{"compound": "S-on-O substitution near the interface between an amorphous HfO₂ overlayer and a MoS₂ monolayer", "system": "z = 1.4 Å into a-HfO₂ (z = 0 at interface 2), bonding neighbors: 4 Hf", "method": "HISS", "remark": "one site in one model; a metastable level in HSE06; includes a wider rearrangement of the stack; not converged with the cell's size; the same calculation in HSE06 missed its lab check", "energy separation from the monolayer MoS₂ VBM up to the (+2/+1) transition level [eV]": 2.11}
{"compound": "O vacancy near the interface of amorphous Al₂O₃ on monolayer MoS₂", "system": "z = 2.8 Å into a-Al₂O₃ (z = 0 at interface 2), bonding neighbors: 3 Al", "method": "r2SCAN+rVV10", "remark": "one site in one model; one charge is only metastable; includes a wider rearrangement of the stack; the same calculation in HSE06 missed its lab check", "energy separation from the monolayer MoS₂ VBM up to the (+1/0) transition level [eV]": 2.08}